Computed values

With r2SCAN+rVV10, against HSE06's band edges, we obtain for Fe$_\text{Cd}$ in Cd$_3$Te$_2$S [P3m1, trigonal] a defect's donor level, below the conduction-band bottom of 0.60 eV and a defect's deepest level, from the nearer band edge of 0.39 eV.
With r²SCAN, we obtain for Ta$_{24}$W$_7$Ga [Fm$\bar{3}$m, cubic] a volume of 17.3 Å³/atom.
Calculations on Bi$_8$FeSb$_3$S$_{16}$Br$_4$ [P$\bar{1}$, triclinic] with r2SCAN+rVV10 yield a density of 6.29 g/cm³, an energy above competing phases of 39 meV/atom and a cohesive energy of 3.24 eV/atom.
With r²SCAN, we obtain for alpha-germanium nitride a bulk modulus of 186 GPa. Experimentally, it has a bulk modulus of 178 GPa (α).
With r2SCAN+rVV10, we obtain for the (010) surface plane of ZnAlSbTe [Pmm2, orthorhombic] a surface energy of 0.55 J/m2.
Calculations on Pd$_5$ZnS [P4/mmm, tetragonal] with r²SCAN yield a bulk modulus of 163 GPa.
With r2SCAN+rVV10, we obtain for AgCuZnGeSe$_4$ [I$\bar{4}$, tetragonal] a density of 5.66 g/cm³, an energy above competing phases of 24 meV/atom and a cohesive energy of 3.36 eV/atom.
Calculations on the (331) surface of SnGeO4 [Cmmm] with r²SCAN yield a surface energy of 1.40 J/m2.
With r²SCAN, we obtain for Al35NbN36 [P3m1] (remark: the magnetic order is undecided) a largest atomic moment of 0.80 μB, a magnetisation of 0.03 T and a lead of parallel spins over the best other order of 0.0 meV per magnetic atom.
Calculations on AcSn$_5$ [P6/mmm, hexagonal] with r²SCAN yield a shear modulus of 13 GPa and a Young's modulus of 37 GPa.
Calculations on EuZnIn2Sn [I4mm] with r2SCAN+rVV10 (remark: the magnetic order is undecided) yield a net moment of 1.40 μB/atom.
Calculations on the (170) surface plane of Hf$_2$ZrAs [Cmcm, orthorhombic] with r²SCAN yield a work function of 3.89 eV.